Computed values

## ZrO2 (space group P3121)
GGA-PBE results
E_f: -3.1 eV atom⁻¹
expt.: ZrO2 (phase not stated): formation enthalpy -1080 kJ/mol (298 K)

## O6 Pb2 S1 Se1 (space group Pm)
revPBE results
remark: doubtful: it includes the strain energy of another functional's geometry
E_f: -1.0 eV atom⁻¹

## Si3 V1 W2 (space group Cm)
GGA-PBEsol results
E_f: -0.3 eV atom⁻¹

## Rh2AgCu3 (space group Pm)
r²SCAN results
remark: doubtful: it includes the strain energy of another functional's geometry
E_f: 0.1 eV atom⁻¹

## HfSnS4 (space group C2/m)
rev-vdW-DF2 results
E_f: -1.1 eV atom⁻¹

## In1 N4 Sc1 Y2 (space group Cm)
PET-OMAD-S+D3(BJ) (machine-learned potential) results
E_f: -1.5 eV atom⁻¹

## AgAu7O4 (space group P2/m)
GGA-PBEsol results
E_f: 0.1 eV atom⁻¹

## Hg5 Pb1 Se1 Te5 (space group P3m1)
DFT-LDA results
remark: doubtful: it includes the strain energy of another functional's geometry
E_f: -0.1 eV atom⁻¹

## Pb2CGe (space group P-4m2)
GGA-PBE results
remark: doubtful: it includes the strain energy of another functional's geometry
E_f: 1.0 eV atom⁻¹

## Al2 La1 O6 Sc1 (space group I4̄2m)
GGA-PBE results
remark: doubtful: it includes the strain energy of another functional's geometry
E_f: -3.1 eV atom⁻¹

## Cd5 S1 Se4 (space group R3m)
GGA-PBEsol results
E_f: -0.6 eV atom⁻¹

## C6 Hf1 Ta5 (space group P3̄m1)
PET-MAD-S 1.6 (machine-learned potential) results
E_f: -0.8 eV atom⁻¹